We ran HSE06 on F-doped amorphous Ga-Zn-O (one F_O, Ga:Zn = 5:1) (O site with bonds to Ga (1.81, 1.92 Å) and Zn (2.02 Å) before defect formation, εF at the CBM, μ = ½E(F2) and ½E(O2)) (remark: a learned potential made the glass; not checked against measurements; one site in one model; the ion has left its site, so it's more like an interstitial near a neutral vacancy) and found that its formation energy at charge -1 is 0.43 eV.

When C on Al's site next to Ga on Al's site in α-Al2O3 (R-3c) (charge +3, spin 1, about C1 symmetry, nucleus: O with 3 Al at 1.88 to 2.02 Å, with the most spin) is calculated with PBEsol on HSE06 geometries, the ¹⁷O isotropic hyperfine coupling constant is -13.3 MHz, the uniaxial hyperfine constant b of the oxygen-17 nucleus (A∥ = a + 2b) is -42.4 MHz, the e²qQ/h for ¹⁷O is -7.54 MHz and the integrated spin magnetization in the atom's Voronoi volume is 0.575 electrons.

We ran RPBE ΔSCF on r2SCAN+rVV10 geometries on a surface W atom (bonded to 10 W, and to 2 Cl of the adsorbate; 0.1 Å above the adsorbate-free surface's top heavy atom) beside the adsorbed product of the step WCl4* → WCl3* + Cl* (earlier: WCl5 dissociates at its bond to Cl) on uncovered (110) face of tungsten (coverage 0.88 × 10¹⁴ cm⁻²) (remark: its lab check passed, but had no case like this; the product may have lower forms) and found that its W 4f7/2 binding energy (referenced to the Fermi level, calibrated to one measured line) is 31.40 eV and its tungsten 4f7/2 core-electron binding energy shift (ΔCEBE) from the same level in the substrate is 0.01 eV.

When SiH3Cl* → SiH3* + Cl* on NiSi(111) (Ni/Si-terminated) with 1.3 nm⁻² of preadsorbed N,N'-diisopropylacetamidinate (1.54 nm² cell, iPr-amd: N,N'-diisopropylacetamidinate) is calculated with optB88-vdW//rev-vdW-DF2 (remark: the same calculation in rev-vdW-DF2 missed its lab check on clean surfaces' barriers; only an estimate, as no saddle converged), the transition-state energy relative to the separately adsorbed products is 1.47 eV and the apparent activation energy relative to the gas-phase reactant is -0.21 eV.

When gaseous GeCl3 (name: trichlorogermyl radical) is calculated with G0W0@ωB97X-D3(BJ)//ωB97X-D3(BJ) (remark: not checked against measurements), the binding energy of occupied level 13 counted down from the HOMO, degenerate levels counted once is 26.3 eV.

When the H_i–Si_Hf pair in hafnium silicate (I41/amd) (charge +2, spin 1/2, about C1 symmetry, nucleus: Hf with 8 O at 2.05 to 2.56 Å, 2.15 Å from the atom with the most spin) is calculated with r2SCAN on HSE06 geometries, the integrated spin magnetization in the atom's Voronoi volume is -0.011 electrons.

We ran r²SCAN on an O atom (bonded to 2 In and 2 Zn; 2.85 Å from the defect) at an O vacancy with one H 4.6 Å away (charge -1; as H on metal; the missing O was bonded to 3 In and 1 Zn; the metals nearest to the vacant site are In at 1.7 Å, In at 2.3 Å, In at 2.5 Å, In at 2.5 Å and Zn at 3.5 Å) in amorphous In-Zn-O with In:Zn = 1:1 (remark: not checked against measurements; a learned potential made the glass; it may ionize in a larger cell; metals trap two of the electrons, and in HSE06 such forms are almost never as stable as charge +1; without the cell's charged background, about 0.2 eV higher per unit of positive charge; with the core hole its sign may differ) and found that its ΔEB(O 1s, initial state) with respect to the pristine-film O average is 0.00 eV and its defect-induced initial-state shift in the O 1s binding energy of the same atom is 0.15 eV.

We ran LDA on V-doped anatase TiO2 (4 V on Ti sites and 1 Ti vacancy per 12 formula units) (lowest in energy of the arrangements tried, cell shape and volume relaxed, space group P1, parent anatase cell axes with a ≤ b) (remark: not checked against measurements; the cell is polar, so this may be a frozen ferroelectric's response; includes local shifts around the defects) and found that its P_ionic from formal oxidation states is 14.5 μC/cm2.